Simulation summary

hexagonal La₂O₃ in P3̄m1, Zr–F defect pair (ZrLa–FO), charge +1, spin 1/2, on the O site with 6 La at a mean 2.73 Å, about C1 symmetry, nucleus: La with 7 O at 2.34 to 2.78 Å, 6.39 Å from the atom with the most spin
functional: r2SCAN on HSE06 geometries
remark: hardly checked against measurements for such a metal; the isotropic part lacks core polarization
isotropic hyperfine constant a_iso of ¹³⁹La: 12.6 MHz
lanthanum-139 axial hyperfine parameter b (with A∥ = a + 2b): -0.28 MHz